Computed values

Task: estimate the PBE result for hexagonal Mg₃La₃TlGa₂ [No. 174].
Answer: a 7.714 Å, lattice parameter c 4.696 Å, calculated density 5.719 g/cm³ and mean NN distance 3.065 Å

Task: estimate the HSE06@PBE result for a two-dimensional structure of In₂Ga₂Se₃Te (isotropic in-plane strain of +3%) (remark: doubtful).
Answer: CBM depth below vacuum 4.19 eV

Task: estimate the SevenNet-0 (machine-learned potential) result for HfTiGe2Si2 [C2] (-0.8% uniaxial strain along [001]).
Answer: cell volume per atom 16.0 Å3/atom

Q: What does PET-OMat-S (machine-learned potential) give for tetragonal Mg₂ZnCdO₄ [No. 115]?
A: The cell volume per atom is 13.4 Å3/atom.